Computed values

| crystal | symmetry | case | method | remark | result |
|---|---|---|---|---|---|
| ordered In₀.₅Ga₀.₅N | Pc | neutral hydrogen interstitial, 32-atom supercell, referenced to the pure elements | MS0 | doubtful: it includes the strain energy of another functional's geometry | formation energy 1.5 eV |
| Co₅NiS₈ | F-43m | copper at the nickel position, substitution level 1/4 | rev-vdW-DF2 | doubtful: it includes the strain energy of another functional's geometry | substitution energy 0.4 eV |
| GeLaRh | I4₁md | - | DFT (PBEsol) | - | formation energy -0.9 eV/atom |
| As₄HgIn₄Se (11-20) | R3m | film 4.3 angstroms in thickness | hybrid DFT (HSE06) | - | ionization potential 5.7 eV |
| Ba₂O₄Ti | P2₁/c | hafnium at the titanium position, substitution level 1/4 | DFT (PBEsol) | doubtful: two programs disagree under PBEsol | substitution energy 0.3 eV |
| ordered Ta₁.₅Nb₀.₅Mn (110) | P4/mmm | film 8.7 angstroms in thickness | SevenNet-l3i5 (machine-learned potential) | - | surface energy 1.8 J/m2 |
| IrAl3 | P63/mmc | Mo substituting for Ir, 12.5% Mo | DFT (PBEsol) | - | density of states within about 0.4 eV of the Fermi level 0.215 states/eV per atom |
| IrRhNi2Al4 | P4/mmm | (110) surface, 10.4 Å film | PET-OMat-S (machine-learned potential) | - | surface energy 1.6 J/m2 |
| BMgPdRh₂ | P2/m | lithium at the palladium position, substitution level 1/6 | DFT (PBEsol) | - | substitution energy 0.2 eV |
| GeSi₂Y₆Zn₃ | C2/m | - | r2SCAN+D3(BJ) | - | volume 22 Å³/atom |
| ordered Cd₀.₈Mg₀.₂Se₀.₁S₀.₁Te₀.₈ | P1 | - | PBEsol0 | - | calculated band gap 2.1 eV |
| C₄MnN₆ | P4₂/mnm | phosphorus at the nitrogen position (next to 1 C), substitution level 1/24 | DFT (PBEsol) | not the ground state | net spin moment of the cell 20 μB; largest spin moment on one atom 4.195 μB |
| LiMnSb | P4/nmm | - | DFT (r2SCAN) | - | calculated widest gap near the Fermi level 0.827 eV; calculated gap between filled and empty levels 0.827 eV |
| PtS₆V₂ | - | tungsten at the vanadium position in a sheet, substitution level 1/6 | DFT (PBEsol) | - | work function 5.2 eV |
| CuSbYb (11-20) | P6₃mc | film 4.5 angstroms in thickness | DFT (r2SCAN) | doubtful: it includes the strain energy of another functional's geometry | surface energy 0.9 J/m2 |
| Al₂Fe₃V₃ | R3m | neutral vanadium antisite on the aluminum site (next to 7 Fe and 7 V), supercell of 32 atoms | DFT (r2SCAN) | doubtful | density of states within about 0.4 eV of the Fermi level 0.442 states/eV per atom; spin polarisation near the Fermi level -30.26 %; net spin moment of the cell 10.02 μB; largest spin moment on one atom 1.712 μB |